Computed values

Compound & Space group & System & Functional & Incompressibility [GPa] & experiment \\
\hline
full-Heusler Co2MnGa & - & - & r2SCAN meta-GGA & 186 & - \\
Sc3BTl & Pm-3m & - & DFT-LDA & 86 & - \\
PdCuSn2 & P-3m1 & - & SevenNet-0 (machine-learned potential) & 90 & - \\
TiRu & Pm-3m & lattice parameters set to HfRu values & AM05 & 112 & - \\
LuAgZnP2 & P3m1 & - & PET-MAD-S 1.6 (machine-learned potential) & 91 & - \\
GaAlAsSb & R3m & - & PET-OMat-S (machine-learned potential) & 52 & - \\
4H diamond (carbon) & P6_3/mmc & - & DFT-LDA & 464 & C (diamond, Fd-3m): bulk modulus 442 GPa (isothermal) \\
YPbPO & P4/mmm & - & GGA-PBE & 75 & - \\